Relaxed structures from a DFT study of Ge on As's site at the Ga core of the perfect 60° dislocation in GaAs (F-43m)

They can include metastable forms and reference structures, such as a clean host or a free molecule. Learned potentials proposed many of the starting structures, and made any amorphous part.

The defect in the dipole's cell (As287Ga288Ge, charge -1), relaxed in r2SCAN:
576
Lattice="18.9511 -19.7375 -0.8986 22.6495 19.7375 0.508 0 0 16.0337" pbc="T T T"
As 24.829 -0.434 -0.229
As 23.013 -3.709 0.011
Ga 18.336 -2.879 -0.002
Ga 25.32 -2.874 0.012
Ga 23.18 -6.173 0.14
As 16.1 -3.754 0.084
As 20.644 -16.862 0.211
Ga 23.022 -16.028 0.207
As 23.188 -13.56 0.236
As 25.605 -10.277 0.23
Ga 20.927 -9.453 0.223
As 20.873 -6.992 0.163
As 27.957 -6.923 0.204
Ga 16.268 -6.194 0.223
As 30.327 -3.433 0.193
Ga 16.122 -16.037 0.27
As 16.276 -13.581 0.329
Ga 25.552 -12.767 0.251
Ga 18.579 -12.742 0.267
As 18.623 -10.286 0.268
Ga 27.952 -9.439 0.268
Ga 30.301 -5.984 0.258
Ga 14.069 -9.48 0.388
As 14.012 -7.058 0.391
Ga 11.646 -3.02 0.415
As 11.14 -0.645 0.377
As 11.785 -10.288 0.513
Ga 32.916 -2.75 0.461
Ga 9.474 -6.368 0.622
As 7.162 -7.048 0.726
As 9.472 -3.986 0.744
As 40.426 -0.439 0.664
Ga 35.912 0.442 0.69
As 33.506 -0.313 0.759
As 36.463 2.868 0.842
Ga 5.168 -2.856 0.876
Ga 1.191 0.438 1.049
Ga 32.14 3.968 1.009
Ga 34.444 7.043 0.963
As 5.705 -0.439 1.074
Ga 8.13 0.331 1.066
As 8.822 2.743 1.137
As 29.905 3.106 1.149
As 32.131 6.358 1.063
As 11.316 6.003 1.249
Ga 27.564 7.075 1.241
Ga 29.814 10.282 1.166
Ga 11.358 3.453 1.263
Ga 13.652 6.93 1.326
As 13.659 9.447 1.272
As 27.523 9.495 1.259
As 16.063 12.746 1.349
Ga 25.329 13.589 1.341
Ga 25.449 3.741 1.413
As 18.407 6.151 1.408
As 25.315 6.187 1.354
Ga 20.712 6.984 1.404
As 20.669 9.445 1.377
Ga 16.008 10.273 1.357
Ga 22.972 10.283 1.352
As 23.026 12.739 1.381
Ga 18.415 13.568 1.399
As 18.622 16.032 1.442
As 25.503 16.041 1.42
As 14.447 -0.543 1.538
As 16.254 2.836 1.462
As 23.213 2.859 1.505
Ga 18.557 3.687 1.492
Ga 20.987 16.858 1.471
Ga 16.676 0.388 1.668
Ga 23.625 0.419 1.732
As 21.367 -0.441 1.75
As 28.278 -0.36 1.775
As 19.519 -3.716 2.024
Ga 21.795 -2.882 1.986
As 26.591 -3.659 2.065
Ga 14.933 -2.927 2.07
Ga 28.938 -2.785 2.111
Ga 30.277 0.9 2.081
Ga 19.534 -16.025 2.224
Ga 22.038 -12.736 2.241
As 22.092 -10.27 2.229
Ga 24.422 -9.455 2.224
As 17.421 -7.013 2.228
As 24.387 -6.979 2.161
Ga 19.699 -6.171 2.159
Ga 26.716 -6.139 2.183
As 17.2 -16.885 2.261
As 19.709 -13.566 2.264
Ga 15.181 -12.729 2.348
As 29.12 -10.316 2.291
Ga 17.483 -9.46 2.277
As 31.48 -6.881 2.3
As 15.199 -10.294 2.377
Ga 12.871 -6.265 2.413
Ga 33.865 -6.113 2.444
As 12.752 -3.853 2.398
Ga 10.639 -9.52 2.54
As 34.015 -3.627 2.512
As 10.614 -7.122 2.599
Ga 36.454 -2.872 2.561
As 36.971 -0.434 2.686
Ga 39.349 0.416 2.677
Ga 6.073 -6.206 2.755
Ga 8.461 -3.093 2.791
Ga 32.584 0.74 2.793
As 6.159 -3.774 2.855
Ga 35.464 3.789 2.865
As 35.54 6.213 2.947
As 2.269 -0.415 3.047
As 33.171 3.097 2.989
As 9.048 -0.726 3.092
Ga 4.646 0.436 3.077
As 5.204 2.863 3.107
Ga 7.652 3.62 3.137
Ga 30.997 7.117 3.09
As 30.965 9.518 3.147
Ga 28.764 3.904 3.168
As 7.761 6.112 3.161
As 28.718 6.311 3.228
Ga 10.141 6.894 3.232
As 12.669 2.706 3.305
As 24.113 9.456 3.348
Ga 12.491 10.328 3.254
Ga 26.394 10.306 3.279
As 26.426 12.742 3.328
Ga 13.147 0.236 3.419
As 26.6 2.912 3.424
Ga 14.99 3.638 3.423
As 14.88 6.123 3.354
As 21.884 6.159 3.413
Ga 17.21 6.964 3.402
Ga 24.163 7.007 3.362
As 17.184 9.436 3.367
Ga 19.509 10.267 3.382
As 19.571 12.731 3.397
Ga 21.899 13.565 3.397
Ga 24.433 16.888 3.442
As 19.768 2.857 3.521
Ga 22.042 3.703 3.493
As 22.102 16.023 3.462
As 17.9 -0.445 3.72
Ga 20.161 0.41 3.713
Ga 27.049 0.495 3.725
As 24.826 -0.434 3.781
As 23.011 -3.709 4.022
Ga 18.335 -2.879 4.006
Ga 25.317 -2.873 4.024
Ga 23.181 -6.173 4.149
As 16.1 -3.753 4.093
As 20.645 -16.861 4.22
Ga 23.024 -16.026 4.216
As 23.19 -13.559 4.245
As 25.608 -10.275 4.238
Ga 20.927 -9.453 4.231
As 20.873 -6.992 4.172
As 27.96 -6.919 4.212
Ga 16.268 -6.194 4.232
As 30.338 -3.434 4.192
Ga 16.123 -16.038 4.279
As 16.276 -13.582 4.338
Ga 25.554 -12.766 4.259
Ga 18.579 -12.742 4.276
As 18.623 -10.286 4.276
Ga 27.955 -9.437 4.276
Ga 30.307 -5.989 4.274
Ga 14.069 -9.48 4.396
As 14.012 -7.058 4.4
Ga 11.647 -3.019 4.423
As 11.14 -0.645 4.386
As 11.785 -10.287 4.522
Ga 32.891 -2.744 4.505
Ga 9.475 -6.368 4.63
As 7.162 -7.048 4.734
As 40.426 -0.437 4.674
Ga 35.918 0.441 4.702
As 9.472 -3.986 4.752
As 33.509 -0.317 4.752
As 36.462 2.867 4.85
Ga 5.171 -2.856 4.886
Ga 32.137 3.976 5.023
Ga 34.444 7.044 4.972
As 5.708 -0.439 5.083
Ga 8.132 0.332 5.074
Ga 1.195 0.44 5.058
As 8.823 2.744 5.146
As 32.13 6.364 5.074
As 29.902 3.113 5.157
Ga 29.814 10.283 5.173
Ga 11.359 3.453 5.271
As 11.317 6.004 5.257
Ga 13.654 6.928 5.334
Ga 27.563 7.075 5.25
As 13.659 9.448 5.281
As 27.523 9.495 5.267
Ga 25.449 3.741 5.422
As 18.409 6.148 5.419
As 25.315 6.187 5.362
Ga 20.714 6.982 5.413
As 20.671 9.443 5.386
Ga 16.006 10.275 5.357
Ga 22.975 10.281 5.361
As 23.029 12.737 5.39
As 16.065 12.761 5.361
Ga 18.426 13.558 5.406
Ga 25.332 13.588 5.35
As 25.506 16.04 5.43
As 14.447 -0.544 5.547
As 16.255 2.835 5.471
As 23.213 2.859 5.513
Ga 18.558 3.684 5.502
As 18.625 16.022 5.466
Ga 20.997 16.861 5.475
Ga 16.676 0.387 5.677
Ga 23.624 0.42 5.742
As 21.366 -0.441 5.759
As 28.279 -0.359 5.783
As 19.517 -3.717 6.033
Ga 21.792 -2.883 5.995
As 26.605 -3.656 6.07
Ga 14.933 -2.928 6.079
Ga 28.956 -2.777 6.128
Ga 30.275 0.905 6.078
Ga 19.536 -16.025 6.232
Ga 22.039 -12.735 6.25
As 22.093 -10.269 6.237
Ga 24.424 -9.453 6.232
As 17.42 -7.014 6.236
As 24.39 -6.977 6.169
Ga 19.698 -6.171 6.167
Ga 26.719 -6.137 6.193
As 17.2 -16.884 6.27
As 19.71 -13.565 6.272
As 29.12 -10.316 6.301
Ga 17.483 -9.46 6.285
As 31.479 -6.884 6.315
Ga 15.181 -12.731 6.356
As 15.199 -10.295 6.385
Ga 12.87 -6.264 6.422
As 12.751 -3.852 6.407
Ga 10.639 -9.519 6.549
Ga 33.86 -6.122 6.463
As 34.018 -3.637 6.517
As 10.614 -7.121 6.607
Ga 36.456 -2.866 6.579
As 36.97 -0.432 6.7
Ga 39.351 0.417 6.689
Ga 6.075 -6.206 6.763
Ga 8.463 -3.093 6.8
Ga 32.578 0.728 6.798
As 6.162 -3.775 6.863
Ga 35.463 3.787 6.874
As 33.171 3.088 6.993
As 35.539 6.211 6.955
As 9.049 -0.726 7.101
As 2.27 -0.415 7.056
Ga 4.647 0.436 7.085
As 5.205 2.864 7.116
Ga 7.653 3.62 7.145
Ga 30.994 7.121 7.1
Ga 28.763 3.904 7.18
As 7.761 6.112 7.169
As 28.718 6.312 7.238
Ga 10.141 6.893 7.241
As 30.964 9.522 7.156
As 12.669 2.706 7.314
Ga 12.491 10.324 7.266
Ga 26.395 10.306 7.288
As 26.427 12.741 7.337
Ga 13.147 0.236 7.428
As 26.6 2.912 7.433
Ga 14.99 3.638 7.431
As 14.88 6.124 7.363
As 21.885 6.159 7.422
Ga 17.209 6.967 7.407
Ga 24.164 7.006 7.371
As 17.181 9.443 7.371
As 24.115 9.455 7.357
Ga 19.51 10.265 7.39
As 19.573 12.729 7.408
Ga 21.901 13.564 7.404
Ga 24.433 16.888 7.449
As 19.769 2.855 7.53
Ga 22.043 3.703 7.503
As 22.099 16.022 7.47
As 17.9 -0.445 7.729
Ga 20.162 0.409 7.722
Ga 27.052 0.495 7.738
As 24.828 -0.434 7.788
As 23.013 -3.709 8.027
Ga 18.335 -2.88 8.015
Ga 25.32 -2.873 8.029
As 16.1 -3.754 8.101
As 20.645 -16.861 8.228
Ga 23.024 -16.027 8.224
As 25.608 -10.275 8.247
Ga 20.927 -9.453 8.239
As 20.873 -6.992 8.179
As 27.96 -6.92 8.222
Ga 16.268 -6.194 8.24
Ga 23.181 -6.173 8.157
As 30.336 -3.434 8.207
Ga 16.122 -16.038 8.289
As 16.276 -13.582 8.346
As 23.19 -13.559 8.253
Ga 25.554 -12.766 8.268
Ga 18.579 -12.742 8.284
As 18.623 -10.286 8.284
Ga 27.955 -9.438 8.287
Ga 30.306 -5.99 8.291
Ga 14.069 -9.48 8.405
As 14.012 -7.058 8.408
Ga 11.647 -3.019 8.433
As 11.14 -0.644 8.396
As 11.785 -10.288 8.53
Ga 32.888 -2.744 8.514
Ga 9.475 -6.368 8.639
As 7.162 -7.047 8.744
As 40.426 -0.438 8.684
Ga 35.913 0.44 8.719
As 9.472 -3.985 8.762
As 33.501 -0.316 8.763
Ga 5.172 -2.856 8.893
As 36.461 2.867 8.859
Ga 32.136 3.975 9.026
Ga 34.444 7.044 8.98
As 5.708 -0.439 9.091
Ga 8.133 0.331 9.083
Ga 1.195 0.439 9.066
As 32.129 6.364 9.079
As 8.823 2.744 9.154
As 29.903 3.108 9.165
Ga 29.814 10.283 9.184
Ga 11.359 3.453 9.28
As 11.316 6.004 9.266
Ga 13.653 6.927 9.343
Ga 27.563 7.075 9.26
As 13.659 9.447 9.292
As 27.523 9.496 9.277
Ga 25.449 3.74 9.432
As 18.408 6.149 9.424
As 25.315 6.186 9.372
Ga 20.713 6.982 9.421
As 20.671 9.443 9.394
Ga 16.006 10.274 9.367
Ga 22.975 10.281 9.369
As 23.029 12.737 9.398
As 16.064 12.76 9.374
Ga 18.425 13.557 9.416
Ga 25.332 13.588 9.358
As 25.507 16.04 9.437
As 16.254 2.835 9.479
As 23.214 2.859 9.523
Ga 18.558 3.685 9.508
As 18.623 16.022 9.48
Ga 20.996 16.86 9.485
As 14.447 -0.544 9.556
Ga 16.676 0.387 9.685
As 21.367 -0.441 9.767
As 28.281 -0.361 9.792
Ga 23.625 0.419 9.751
As 19.519 -3.716 10.041
Ga 21.795 -2.883 10.002
As 26.596 -3.658 10.074
Ga 14.933 -2.928 10.087
Ga 28.945 -2.783 10.147
Ga 30.278 0.902 10.097
Ga 19.534 -16.025 10.241
As 22.092 -10.27 10.246
Ga 24.422 -9.454 10.241
As 17.421 -7.013 10.244
As 24.387 -6.979 10.177
Ga 19.699 -6.171 10.176
Ga 26.716 -6.138 10.203
As 17.2 -16.886 10.279
As 19.709 -13.566 10.281
Ga 22.038 -12.736 10.258
As 29.12 -10.317 10.31
Ga 17.484 -9.46 10.294
As 31.48 -6.883 10.327
Ga 15.181 -12.729 10.365
As 15.2 -10.294 10.393
Ga 12.871 -6.265 10.43
As 12.752 -3.852 10.416
Ga 33.864 -6.114 10.48
As 34.009 -3.63 10.521
Ga 10.639 -9.521 10.558
As 10.614 -7.122 10.616
Ga 36.45 -2.872 10.598
As 36.969 -0.434 10.712
Ga 39.347 0.415 10.699
Ga 6.073 -6.206 10.773
Ga 8.462 -3.093 10.809
Ga 32.582 0.737 10.819
As 6.16 -3.775 10.873
Ga 35.465 3.79 10.884
As 33.171 3.097 10.997
As 35.54 6.213 10.962
As 9.048 -0.726 11.11
As 2.27 -0.416 11.064
Ga 4.646 0.436 11.093
As 5.204 2.863 11.124
Ga 30.996 7.117 11.108
Ga 7.652 3.62 11.154
Ga 28.765 3.902 11.189
As 7.76 6.112 11.178
As 28.719 6.31 11.246
Ga 10.14 6.893 11.25
As 30.965 9.519 11.165
As 12.669 2.705 11.322
Ga 12.491 10.326 11.277
Ga 26.394 10.306 11.297
As 26.426 12.742 11.346
Ga 13.147 0.235 11.436
As 26.601 2.911 11.442
Ga 14.989 3.638 11.44
As 14.88 6.123 11.372
As 21.884 6.159 11.431
Ga 17.209 6.964 11.413
Ga 24.163 7.007 11.38
As 17.183 9.437 11.377
As 24.113 9.456 11.366
Ga 19.509 10.266 11.398
As 19.571 12.73 11.419
Ga 21.899 13.564 11.412
As 19.768 2.857 11.539
Ga 22.043 3.703 11.511
As 22.103 16.022 11.477
Ga 24.434 16.888 11.456
As 17.901 -0.445 11.737
Ga 20.162 0.41 11.73
Ga 27.054 0.493 11.748
As 24.829 -0.434 11.797
As 23.014 -3.709 12.036
Ga 18.336 -2.879 12.023
Ga 25.321 -2.874 12.039
As 16.101 -3.753 12.11
As 20.644 -16.863 12.236
Ga 23.022 -16.028 12.232
Ga 20.927 -9.453 12.248
As 20.873 -6.992 12.188
As 27.957 -6.923 12.23
Ga 16.268 -6.194 12.248
Ga 23.18 -6.173 12.166
As 30.328 -3.434 12.201
Ga 16.122 -16.037 12.298
As 23.188 -13.56 12.261
Ga 25.552 -12.767 12.276
Ga 18.579 -12.742 12.293
As 18.623 -10.285 12.293
As 25.605 -10.277 12.255
Ga 27.952 -9.439 12.296
Ga 30.302 -5.989 12.304
As 16.276 -13.581 12.354
Ga 14.069 -9.48 12.413
As 14.012 -7.058 12.416
Ga 11.646 -3.02 12.441
As 11.14 -0.645 12.404
As 11.785 -10.288 12.539
Ga 9.474 -6.369 12.648
Ga 32.888 -2.779 12.56
As 40.425 -0.439 12.693
Ga 35.912 0.443 12.733
As 7.162 -7.048 12.752
As 9.472 -3.986 12.77
As 33.516 -0.325 12.76
Ga 5.168 -2.856 12.902
As 36.464 2.869 12.866
Ga 32.14 3.97 13.037
Ga 34.445 7.043 12.989
As 5.706 -0.44 13.1
Ga 8.13 0.331 13.091
Ga 1.19 0.438 13.074
As 32.131 6.359 13.089
As 8.822 2.743 13.163
As 29.906 3.104 13.173
Ga 29.814 10.282 13.191
Ga 11.358 3.453 13.288
As 11.316 6.002 13.274
Ga 27.564 7.074 13.268
As 13.658 9.446 13.302
As 27.523 9.495 13.285
Ga 25.45 3.741 13.44
As 18.407 6.151 13.434
As 25.315 6.187 13.38
Ga 13.652 6.929 13.351
Ga 20.712 6.984 13.43
As 20.669 9.445 13.403
Ga 16.007 10.276 13.369
Ga 22.972 10.282 13.378
As 23.026 12.739 13.408
As 16.059 12.75 13.388
Ga 18.414 13.566 13.423
Ga 25.329 13.589 13.367
As 25.503 16.041 13.447
As 16.254 2.835 13.488
As 23.214 2.859 13.53
Ga 18.557 3.687 13.517
As 18.627 16.029 13.497
Ga 20.989 16.857 13.488
As 14.447 -0.544 13.564
Ga 16.676 0.387 13.694
As 21.367 -0.441 13.776
As 28.284 -0.364 13.8
Ga 23.625 0.419 13.758
As 19.519 -3.716 14.049
Ga 21.795 -2.883 14.011
As 26.6 -3.658 14.086
Ga 14.933 -2.928 14.095
Ga 28.954 -2.788 14.149
Ga 30.286 0.895 14.103
Ga 19.535 -16.025 14.249
Ga 24.422 -9.454 14.249
As 24.387 -6.979 14.186
Ga 19.699 -6.171 14.184
Ga 26.715 -6.139 14.21
As 17.202 -16.884 14.287
As 19.71 -13.565 14.289
Ga 22.038 -12.735 14.267
As 22.092 -10.27 14.254
As 29.115 -10.324 14.318
Ga 17.483 -9.46 14.302
As 17.421 -7.013 14.253
As 31.482 -6.897 14.33
Ga 15.181 -12.73 14.373
As 15.199 -10.295 14.402
Ga 12.871 -6.265 14.438
As 12.752 -3.853 14.424
Ga 33.857 -6.076 14.483
Ge 34.004 -3.644 14.533
Ga 10.639 -9.521 14.566
As 10.614 -7.122 14.624
Ga 36.375 -2.869 14.591
As 36.981 -0.441 14.717
Ga 39.341 0.42 14.706
Ga 6.073 -6.206 14.78
Ga 8.461 -3.093 14.817
Ga 32.596 0.718 14.811
As 6.159 -3.775 14.881
Ga 35.464 3.788 14.891
As 33.173 3.084 15.008
As 35.54 6.212 14.972
As 9.048 -0.726 15.118
As 2.267 -0.416 15.072
Ga 4.643 0.435 15.102
As 5.202 2.862 15.132
Ga 30.996 7.117 15.116
Ga 7.65 3.618 15.162
Ga 28.766 3.9 15.194
As 7.757 6.109 15.186
As 30.965 9.518 15.173
As 12.669 2.706 15.331
As 28.719 6.308 15.254
Ga 10.136 6.889 15.257
Ga 12.48 10.327 15.282
Ga 26.393 10.306 15.305
Ga 13.147 0.236 15.444
As 26.601 2.911 15.449
Ga 14.989 3.64 15.448
As 14.879 6.124 15.38
As 21.884 6.16 15.439
Ga 17.208 6.97 15.424
Ga 24.162 7.007 15.388
As 17.178 9.444 15.388
As 24.113 9.456 15.374
Ga 19.506 10.27 15.407
As 19.566 12.734 15.425
As 26.425 12.742 15.354
Ga 21.894 13.566 15.421
As 19.768 2.857 15.547
Ga 22.042 3.704 15.519
As 22.095 16.024 15.486
Ga 24.427 16.887 15.466
As 17.9 -0.445 15.746
Ga 20.161 0.41 15.738
Ga 27.054 0.493 15.75
